Computed values

Sb2Se2S (space group R-3m) (orbitals: S Sb Se) was studied in r2SCAN+D4, where its Se p-orbital character of the VBM in the freestanding monolayer equals 52 %, its proportion of sulfur s states at the bottom of the conduction band of a free-standing single layer equals 9 %, its relative S-p weight at the conduction band edge of the isolated layer equals 0.00 %, its proportion of antimony s states at the bottom of the conduction band of a free-standing single layer equals 4 %, its relative Sb-p weight at the conduction band edge of the isolated layer equals 64 % and its proportion of selenium s states at the bottom of the conduction band of a free-standing single layer equals 9 %.